DFT results

* Ni7PdFe4 [P-1], neutral vacancy on the nickel sublattice (site 1 of 4), supercell of 24 atoms: DFT (LDA) DOS within ~0.4 eV of E_F 1.148 states/eV per atom, spin polarization near the Fermi level -48.34 %, net spin magnetic moment per cell 29.87 Bohr magnetons, largest on-site spin moment 2.688 Bohr magnetons